| formula | space group | method | result |
|---|---|---|---|
| Fe4Mo3O14 | P42/mnm | r²SCAN+U, by a search for non-collinear orders | net moment μ_net with unconstrained spin directions 4.81 μB per formula unit |
| K2Na2VMo3O12 | Cc | r²SCAN | maximum on-site magnetic moment 1.99 Bohr magnetons; μ_0M_s 0.00 T; energy of the lowest non-ferromagnetic order relative to the ferromagnetic state -24 meV per magnetic atom |